Computed values

* interstitial O near the interface of amorphous HfO2 on amorphous In2O3, 1.4 Å into the amorphous In2O3 from interface 1, bonded to 2 In + 1 O at charge +2, bonded to 4 In at charge -2: TASK (remark: one site in one model; shallow levels aren't counted; includes a wider rearrangement of the stack; the defect moves or rebonds away from this site; its depth differs with its charge) q(E<sub>F</sub> = E<sub>VBM</sub>), a-In<sub>2</sub>O<sub>3</sub> 2 e, stable charge q with the Fermi energy at the amorphous In<sub>2</sub>O<sub>3</sub> conduction-band edge -2 e